[SevenNet-l3i5 (machine-learned potential)] trigonal AlF6K2 (space group P-3m1): G_H = 12.76 GPa, VRH-averaged elastic modulus E = 33.05 GPa, single-crystal elastic constant C11 = 51.94 GPa, single-crystal elastic constant C12 = 19.03 GPa, single-crystal elastic constant C13 = 16.66 GPa, single-crystal elastic constant C33 = 37.16 GPa
[r2SCAN+D4] La2Br4ICl (space group Amm2), at 4 GPa: frequency of the lowest Γ-point optical mode (negative values denote imaginary frequencies) = 61.55 cm-1, average electronic part of the relative permittivity = 4.724, isotropically averaged refractive index n(λ → ∞) = 2.173